First-principles data

crystal	system	theory	result
first intermediate in the aqueous oxidation of the Si-Si bond of SiHF-Si on an edge of a ten-atom cage cut from silicon and capped with H, as on a (100) face (a cluster model of silicon) by H2O2 with F⁻	3 further explicit waters, etchant at 1 mol/L, its parts already together, multistep oxidation; at this point: adduct	B3LYP-D4/C-PCM	interatomic distance r(Si-Si) for the bond to the departing group 2.349 Å; Si–O bond distance (new bond) 2.384 Å; bond angle between the newly attached and departing groups 84 °
transition state in the aqueous cleavage of the Si-Si bond of SiH(SiH3)2-SiH3 (a cluster model of silicon) by water	2 further explicit waters, in pure water, direct path with no adduct; at this point: Si-O forms, Si-Si breaks and H transfer	B3LYP-D4/C-PCM	interatomic distance r(Si-Si) for the bond to the departing group 3.132 Å; modulus of the imaginary frequency ω_i 73 cm⁻¹; internuclear distance of the nascent Si–O bond 1.715 Å; attack angle relative to the bond to the leaving group 79 °
second transition state of Si-Si bond rupture in Si(SiH3)(OH)2-SiH3, modelling silicon, by HF2⁻(aq)	6 further explicit waters, etchant at 1 mol/L, associative path; at this point: Si-Si breaks	B3LYP-D4/C-PCM	interatomic distance r(Si-Si) for the bond to the departing group 3.260 Å; modulus of the imaginary frequency ω_i 63 cm⁻¹
third transition state in the aqueous cleavage of the Si-Si bond of SiF3-Si(OH)3 (a cluster model of silicon) by F⁻	3 further explicit waters, etchant at 1 mol/L, associative path; at this point: Si-Si breaks	B3LYP-D4/C-PCM	interatomic distance r(Si-Si) for the bond to the departing group 3.293 Å; modulus of the imaginary frequency ω_i 72 cm⁻¹
the first transition state in the aqueous cleavage of the Si-Si bond of SiF2-Si on an edge of a ten-atom cage cut from silicon and capped with H, as on a (100) face (a cluster model of silicon) by HF2⁻ with NH4⁺	3 further explicit waters, etchant at 1 mol/L, its parts already together, associative path; at this point: Si-F forms	B3LYP-D4/C-PCM	interatomic distance r(Si-Si) for the bond to the departing group 2.343 Å; modulus of the imaginary frequency ω_i 106 cm⁻¹; internuclear distance of the nascent Si–F bond 2.364 Å; attack angle relative to the bond to the leaving group 84 °
second intermediate (Int2) in aqueous OH⁻ cleavage of the Si-Si bond in the Si(SiH3)3-SiH3 silicon cluster model	3 further explicit waters, etchant at 1 mol/L, associative path; at this point: with the bond broken and a new group on the center	B3LYP-D4/C-PCM	interatomic distance r(Si-Si) for the bond to the departing group 2.937 Å; Si–O bond distance (new bond) 1.752 Å; bond angle between the newly attached and departing groups 177 °
second transition state in the aqueous cleavage of the Si-Si bond of SiF2-Si on an edge of a ten-atom cage cut from silicon and capped with H, as on a (100) face (a cluster model of silicon) by acid hydrolysis with H3O⁺	3 further explicit waters, etchant at 1 mol/L, associative path; at this point: H transfer	B3LYP-D4/C-PCM	interatomic distance r(Si-Si) for the bond to the departing group 2.354 Å; modulus of the imaginary frequency ω_i 307 cm⁻¹
the gas-phase oxidative addition Ir(hfac)(CO) + Si2H6 → Ir(SiH3)2(hfac)(CO)	hfac: hexafluoroacetylacetonate	ωB97X-D3(BJ)	product-state d_Si–Si of the scissile bond after cleavage 2.86 Å; MBO of the cleaved Si–Si bond in the product 0.22; product Ir-Si bond length (bond formed by the reaction) 2.33 Å; Hirshfeld partial charge on Ir in the reaction product 0.11 e